{"compound": "In-adatom-stabilized clean InN(0001̄)-(2×2) surface", "system": "reaction H2(g) → H* + H* (dissociative adsorption; H goes to the N rest atom and H to the In adatom) at an adatom and the nearest rest atom (bare In and bare N), 1.30 nm² supercell", "method": "HSE06-D3(BJ)//r2SCAN+rVV10", "remark": "not checked against measurements", "adsorption energy before reaction (negative if bound) [eV]": -0.14, "reaction energy (from the separated reactants to the product) [eV]": -2.98}
{"compound": "a-SiO₂ surface, F surface density 4.1 nm⁻²", "system": "ligand transfer F* + GeCl4 → Cl* + GeFCl3, which hands Cl to a top Si atom (originally bonded to 3 O and 1 F), 1.45 nm² supercell", "method": "ωB97M-V//r2SCAN+rVV10 with a CCSD(T) cluster correction", "remark": "not checked against measurements; one patch of a glass that a learned potential made; the surface is metastable, as it has a lower form", "adsorption energy before reaction (negative if bound) [eV]": -0.57, "reaction energy (from the separated reactants to the separated products) [eV]": 0.69, "reaction energy (from the separated reactants to the adsorbed products, before desorption) [eV]": 0.53, "desorption energy of the gaseous product [eV]": 0.16}
{"compound": "β-Si3N4(0001) with 6.0 NH2 and 6.0 NH per nm²", "system": "etch step (*N)2(*NH)Ti(NH2) + HF(g) → (*N)2(*NH)TiF + NH3(g) (HF replacing NH2; Ti in place of the reacting Si atom), 1.50 nm² cell", "method": "RPBE//r2SCAN+rVV10", "remark": "not checked against measurements; a proton is already shared or passed in the adsorbed state", "adsorption energy before reaction (negative if bound) [eV]": -0.72}
{"compound": "clean GaP(110) surface", "system": "reaction GaCl3(g) → GaCl2* + Cl* (dissociative adsorption; GaCl2 goes to the P atom and Cl to the Ga atom) at two bonded surface atoms (bare Ga and bare P), cell area 1.25 nm²", "method": "RPBE//r2SCAN+rVV10", "remark": "not checked against measurements", "adsorption energy before reaction (negative if bound) [eV]": -1.13, "reaction energy (from the separated reactants to the product) [eV]": -0.44}
{"compound": "H-covered Si(111)", "system": "reaction GeH3(g) + H* → GeH4(g) (abstraction by a radical) at a surface Si atom, 1.15 nm² cell", "method": "RPBE//r2SCAN+rVV10", "remark": "not checked against measurements", "adsorption energy before reaction (negative if bound) [eV]": 0.16, "reaction energy (from the separated reactants to the separated products) [eV]": -0.26, "reaction energy (from the separated reactants to the adsorbed products, before desorption) [eV]": -0.16, "desorption energy of the gaseous product [eV]": -0.10}
{"compound": "β-ZrF₄(100) slab with one ZrF₄ unit added", "system": "ligand transfer F* + AlCl(CH3)2 → CH3* + AlFCl(CH3), which hands CH3 to the added Zr atom (originally bonded to 6 F), 1.54 nm² supercell", "method": "RPBE//r2SCAN+rVV10", "remark": "not checked against measurements", "adsorption energy before reaction (negative if bound) [eV]": -0.40, "reaction energy (from the separated reactants to the separated products, in the surface's lowest form found) [eV]": 0.50}
{"compound": "bare NiO(100)", "system": "ligand transfer O* + CCl4 → O-CCl3* + Cl*, which hands Cl to a top Ni atom (originally bonded to 5 O), 1.38 nm² cell", "method": "r2SCAN+rVV10", "remark": "not checked against measurements", "adsorption energy before reaction (negative if bound) [eV]": -0.86, "reaction energy (from the separated reactants to the product, at the best site found) [eV]": -1.78}
{"compound": "H-covered 3C-SiC(001)-2×1", "system": "reaction SiH2Cl2(g) + H* → SiH2Cl* + HCl(g) (exchange with a surface group; the two bonds swap partners) at a surface Si atom, 1.52 nm² cell", "method": "rev-vdW-DF2//r2SCAN+rVV10", "remark": "not checked against measurements", "adsorption energy before reaction (negative if bound) [eV]": -0.29, "reaction energy (from the separated reactants to the separated products) [eV]": 0.76, "reaction energy (from the separated reactants to the adsorbed products, before desorption) [eV]": 0.69, "desorption energy of the gaseous product [eV]": 0.07}